[HSE06] SrPb2O2Cl2 (space group C2/m), sheet, 1 layer: computed minimum direct band gap = 4.137 eV